3C-SiC [F-43m], Cu on C's site, charge +3, Cu relaxed off the site, like an interstitial beside a vacancy / r2SCAN + T-matrix (remark: not checked against measurements; the defect's scattering is probably a little low; a charged defect's resonance can depend on the cell's size) / lowest resonant phonon-scattering frequency, sharp or broad, from the scattering phase shifts 3.9 THz